Computed values

Task: estimate the r2SCAN+rVV10 result for 1L-BiOI contacted by Ru(11-20).
Answer: unrelaxed work of separation 1.021 J/m², spacing 2.432 Å, work function of the contact 4.440 eV and change of vacuum level on adding the sheet -0.187 eV

Q: What does r2SCAN+rVV10 give for a W(110) (Im-3m)/cubic BP(110) junction?
A: The shortest distance across is 2.22 Å and the interface dipole is -0.09 eV.